{"formula": "unsupported 8-cation-layer slab model of the (011̄2) surface of α-Al₂O₃ (corundum, R3̄c)", "case": "top and bottom surfaces each with 2 H₂O added per 24 Å², Miller indices of the 4.8 × 4.8 × 13.0 Å cell", "xc": "r2SCAN+rVV10", "remark": "not checked against measurements", "cation layer 1 effective coordination number (layers numbered from the surface, mean of top and bottom)": 5.8, "cation layer 2 effective coordination number (layers numbered from the surface, mean of top and bottom)": 5.8, "cation layer 3 effective coordination number (layers numbered from the surface, mean of top and bottom)": 5.8, "cation layer 4 effective coordination number (layers numbered from the surface, mean of top and bottom)": 5.8}
{"formula": "β-Si₃N₄(0001) with 6.0 surface NH₂ and 6.0 surface NH species per square nanometre", "case": "reaction N-AlMe2* + NH3 + NH3 → N-AlMe(NH2)* + CH4 + NH3 (co-reactant's ligand exchange; following N-H* + AlMe3 → N-AlMe2* + CH4; the grafted Al is bonded to one N and two NH2 of the surface), lateral cell area of 1.50 nm²", "xc": "transition-state theory on ωB97M-V//r2SCAN+rVV10", "remark": "r2SCAN+rVV10 missed its lab check on barriers", "log₁₀ of the first-order rate constant for reaction from the adsorbed state, in s⁻¹, at 100 °C": -12.7, "log₁₀ of the first-order rate constant for reaction from the adsorbed state, in s⁻¹, at 200 °C": -7.7, "log₁₀ of the first-order rate constant for reaction from the adsorbed state, in s⁻¹, at 300 °C": -4.4, "log₁₀ of the first-order rate constant for reaction from the adsorbed state, in s⁻¹, at 400 °C": -2.1}
{"formula": "rutile TiO₂ supercell (8 formula units) with 1 Al substituting for Ti and 1 F for O", "case": "lowest-energy configuration found, (110) film coherently strained to MoO₂, space group P1", "xc": "DD-PBE0 on r2SCAN+rVV10 geometries", "remark": "not checked against measurements", "calculated E_g [eV]": 3.82}
{"formula": "Zr(NEtMe)4 adsorbed on bare Cu(111)", "case": "coverage 0.67 per nm², intact", "xc": "r2SCAN+rVV10", "E_def,surf [eV]": 0.37, "deformation energy of the adsorbate [eV]": 0.98, "interaction energy of the deformed adsorbate and surface [eV]": -3.38, "nonlocal correlation contribution to the adsorption energy (dispersion) [eV]": -1.31}